{"compound": "exit-channel complex of the gas-phase NbBr₅ + CH₃ → NbBr₄ + CH₃Br abstraction", "system": "doublet", "method": "PBE0-D3(BJ)//ωB97X-D3(BJ)", "remark": "not checked against measurements", "enthalpy at 298 K relative to the separated reactants [kJ/mol]": -114.2}
{"compound": "CrO₂Cl₂···H pre-reaction complex for gas-phase abstraction leading to CrO₂Cl + HCl", "system": "doublet", "method": "r2SCAN-D4//ωB97X-D3(BJ)", "remark": "not checked against measurements", "enthalpy at 298 K relative to the separated reactants [kJ/mol]": -1.0}
{"compound": "the reactant complex of the gas-phase oxidative addition Ni(PF3)3 + HCl → NiHCl(PF3)3", "system": "singlet", "method": "ωB97M-V//ωB97X-D3(BJ)", "remark": "not checked against measurements", "enthalpy at 298 K relative to the separated reactants [kJ/mol]": -36.9}
{"compound": "an intermediate of the gas-phase ligand exchange MoF5 + AlCl3 → MoClF4 + AlCl2F", "system": "doublet, with both the old and the new bonds", "method": "ωB97M-V//ωB97X-D3(BJ) (ωB97X-V for some structures)", "remark": "not checked against measurements", "enthalpy at 298 K relative to the separated reactants [kJ/mol]": -148.9}
{"compound": "entrance complex for the AlF₂ + CH₃F abstraction channel of the gas-phase AlF₃ + CH₃ reaction", "system": "doublet", "method": "ωB97M-V//ωB97X-D3(BJ)", "remark": "not checked against measurements", "enthalpy at 298 K relative to the separated reactants [kJ/mol]": -43.9}
{"compound": "gas-phase SiHCl₃ + AlH₃ ligand-exchange product complex before dissociation into SiH₂Cl₂ and AlH₂Cl", "system": "singlet", "method": "ωB97M-V//ωB97X-D3(BJ)", "remark": "not checked against measurements", "enthalpy at 298 K relative to the separated reactants [kJ/mol]": -101.8}
{"compound": "the product complex of the gas-phase ligand exchange IrF6 + TiCl4 → IrClF5 + TiCl3F", "system": "quartet", "method": "r2SCAN-D4//ωB97X-D3(BJ)", "remark": "not checked against measurements; strong spin-orbit coupling is left out", "enthalpy at 298 K relative to the separated reactants [kJ/mol]": -46.9}
{"compound": "product complex of the gas-phase protolysis Ir(acac)(CO)2 + H2O2 → Ir(OOH)(CO)2 + Hacac", "system": "singlet; Hacac: acetylacetone (enol), acac: acetylacetonate", "method": "PBE0-D3(BJ)//ωB97X-D3(BJ)", "remark": "not checked against measurements", "enthalpy at 298 K relative to the separated reactants [kJ/mol]": 33.2}
{"compound": "an intermediate of the gas-phase reaction MoO2Br2 + SiH3OSiOSiH3 → MoO2(SiBr(OSiH3)2)Br", "system": "singlet, with both the old and the new bonds; second reactant: a molecular model of a twofold Si, which is a silylene; surface modeled: silica", "method": "PBE0-D3(BJ)//ωB97X-D3(BJ)", "remark": "not checked against measurements", "enthalpy at 298 K relative to the separated reactants [kJ/mol]": -124.3}
{"compound": "entrance-channel complex of the gas-phase HfCl₄ + Si(OCH₃)(OSiH₃)₃ → Hf(CH₃O)Cl₃ + SiCl(OSiH₃)₃ reaction", "system": "singlet; second reactant: a molecular model of a methoxy group; surface modeled: silica", "method": "ωB97M-V//ωB97X-D3(BJ)", "remark": "not checked against measurements", "enthalpy at 298 K relative to the separated reactants [kJ/mol]": -104.1}
{"compound": "reactant complex of the gas-phase reaction Ru(tmm)(CO)2 + C6H5OH → RuH(OC6H5)(tmm)(CO)2", "system": "singlet; second reactant: a molecular model of a phenolic hydroxyl; surface modeled: an oxidised carbon mask, or a resist; tmm: trimethylenemethane", "method": "PBE0-D3(BJ)//ωB97X-D3(BJ)", "remark": "not checked against measurements", "enthalpy at 298 K relative to the separated reactants [kJ/mol]": -80.4}
{"compound": "product complex of the gas-phase ligand exchange MoCl4 + Al(N(CH3)2)3 → Mo(N(CH3)2)Cl3 + Al(N(CH3)2)2Cl", "system": "triplet", "method": "PW6B95-D3(BJ)//ωB97X-D3(BJ)", "remark": "not checked against measurements", "enthalpy at 298 K relative to the separated reactants [kJ/mol]": -221.8}
{"compound": "entrance complex for the Rh(CO)₂ + CH₃Cl abstraction channel of the gas-phase RhCl(CO)₂ + CH₃ reaction", "system": "doublet", "method": "r2SCAN-D4//ωB97X-D3(BJ)", "remark": "not checked against measurements", "enthalpy at 298 K relative to the separated reactants [kJ/mol]": -92.2}
{"compound": "the reactant complex of the gas-phase oxidative addition Ru(CO)4 + CH3OH → RuH(CH3O)(CO)4", "system": "singlet", "method": "r2SCAN-D4//ωB97X-D3(BJ)", "remark": "not checked against measurements", "enthalpy at 298 K relative to the separated reactants [kJ/mol]": -40.3}
{"compound": "an intermediate of the gas-phase protolysis Ti(N(CH3)2)3Cp + HCl → Ti(N(CH3)2)2CpCl + HN(CH3)2", "system": "singlet, whose only reacting bonds are the old Ti-N and the new H-N, off the path", "method": "PBE0-D3(BJ)//ωB97X-D3(BJ)", "remark": "not checked against measurements", "enthalpy at 298 K relative to the separated reactants [kJ/mol]": -85.1}
{"compound": "gas-phase oxidative-addition intermediate (reactants Rh(CH₂CHCH₂)(CO)₂ + H₂, product RhH₂(CH₂CHCH₂)(CO)₂)", "system": "singlet, with both the old and the new bonds", "method": "PBE0-D3(BJ)//ωB97X-D3(BJ)", "remark": "not checked against measurements", "enthalpy at 298 K relative to the separated reactants [kJ/mol]": 41.3}